compound; space group; case; functional; remark; result
nickel monosilicide (NiSi); Pnma; freestanding 1.17-nm-thick (010)-oriented thin film, slab of 7 atomic layers, ordered F adlayer (3.5 atoms/nm²) on the top surface; r2SCAN; this method missed its lab check on elements' work functions; mean work function φ (upper and lower surfaces) 5.09 eV
α-cristobalite SiO₂(101) with 4.9 F atoms per nm²; -; ligand transfer F* + Hhfac → hfac* + HF, which hands hfac to a top Si atom (originally bonded to 3 O and 1 F), 1.63 nm² surface cell; r2SCAN+rVV10; -; new O–Si bond length in the product 1.63 Å
ruthenium (Ru); P6₃/mmc; freestanding [0001]-oriented nanowire, 0.8 nm in diameter,, 16-atom repeat unit; RPBE on rescaled r2SCAN geometries; -; "max. site magnetic moment 1.08 Bohr magnetons; minimum local magnetic moment (negative if antiparallel to the largest) -1.08 Bohr magnetons; net total of the atom-resolved magnetic moments (16-atom cell) 0.00 Bohr magnetons"
uncovered (110) face of molybdenum; -; S atom (bonded to H and C, and to 2 Mo of the surface) of intact adsorbed EtSH, adsorption density 0.89 nm⁻²; r2SCAN on r2SCAN+rVV10 geometries; at best metastable, as a reacted form is lower; "S Bader charge (ground state) -0.24 e; net Bader charge of the core-ionized sulfur atom, core-hole charge included -0.39 e; change in adsorbate Bader electron population from the ground state to the core-hole state (overestimates electron transfer) 0.76"